Computed values

HSE predicts that RbHgBrF2 (P21/m) has a calculated band-gap energy of 3.70 eV. r²SCAN gives Ca1 Pd5 Zr4 (P4/mmm) a N(EF) of 0.77 per eV per atom. r²SCAN+rVV10 predicts that Rb7Mn12Sb12 (C2/m) has an E_form of -0.43 eV atom⁻¹. r²SCAN predicts that Mg2Pd8Si (Immm) has a volume of 15.3 Å³ per atom. r²SCAN+U predicts that Cr1 Fe2 Mn3 O24 P6 (P1) has a magnetic polarization J of 0.36 T. r²SCAN+rVV10 predicts that C10H12ClF6N4OPPtS (P-1) has a mean atoms-in-molecules (AIM) charge on Pt of 0.65 e, a mean atoms-in-molecules (AIM) charge on C of 0.42 e, a mean atoms-in-molecules (AIM) charge on P of 4.00 e, a mean atoms-in-molecules (AIM) charge on O of -1.33 e, a mean atoms-in-molecules (AIM) charge on N of -1.26 e and a mean atoms-in-molecules (AIM) charge on H of 0.14 e. r²SCAN+rVV10 gives Ag1 Ba2 I2 S2 (I4/mmm) a number of electrons in occupied 4d states per Ag atom of 9.6, a normalized first moment of the occupied Ag 4d projected density of states about EF of -4.20 eV, a number of electrons in occupied 5p states per Ba atom of 6.0, a normalized first moment of the occupied Ba 5p projected density of states about EF of -12.64 eV, a number of electrons in occupied 3p states per S atom of 5.1 and a normalized first moment of the occupied S 3p projected density of states about EF of -2.06 eV. r²SCAN+rVV10 predicts that CaLa2SnN (P4/mmm) has a number of electrons in occupied 5d states per La atom of 2.0, a normalized first moment of the occupied La 5d projected density of states about EF of -2.36 eV, a number of electrons in occupied 4f states per La atom of 0.2, a normalized first moment of the occupied La 4f projected density of states about EF of -2.27 eV, a number of electrons in occupied 5s states per Sn atom of 1.4 and a normalized first moment of the occupied Sn 5s projected density of states about EF of -7.38 eV. r²SCAN gives BaAg4Al (P-6m2) a N_5d(EF) of Ba in states/(eV·Ba atom) of 0.98, a N_4d(EF) of Ag in states/(eV·Ag atom) of 0.058 and a N_3p(EF) of Al in states/(eV·Al atom) of 0.55. r²SCAN + SOC gives Co1 Mn3 Ta4 (Pmmm) a MAE/V of 0.31 MJ/m³, a magnetocrystalline anisotropy energy of 0.22 meV per magnetic atom and a spin part of the magnetisation of 0.18 T. r²SCAN+rVV10 gives Pu3 Rb4 Sb1 Te8 (R-3m) a mean atoms-in-molecules (AIM) charge on Rb of 0.78 e, a mean atoms-in-molecules (AIM) charge on Pu of 1.61 e, a mean atoms-in-molecules (AIM) charge on Sb of 0.76 e and a mean atoms-in-molecules (AIM) charge on Te of -1.09 e. r²SCAN+rVV10 gives La3 O1 Zn1 (Pm-3m) a volume of 24.9 Å³ per atom. r²SCAN+rVV10 predicts that Cs2 Se4 Sr1 U1 (P2/m) has a volume of 34.7 Å³ per atom. r²SCAN + SOC gives HgCdS2 (Pmn21) a spin splitting ΔEVB of 2 meV, a valence-band spin-splitting coefficient α of 0.28 eV Å, a spin splitting ΔCB of 0.00 meV and a spin-splitting coefficient αCB of 0.11 eV Å. r²SCAN predicts that Fe3 V1 Zr2 (P63/mmc) has a smallest iron–iron separation d_min of 2.49 Å, a nearest-neighbour V–Fe distance of 2.54 Å and a nearest-neighbour Zr–Fe distance of 2.94 Å. r²SCAN+rVV10 gives Be1 Br4 Li1 Rb1 (P21/m) a formation energy relative to the convex hull of 21 meV per atom, an energy of cohesion of 3.32 eV atom⁻¹ and a density of 3.70 g/cm3.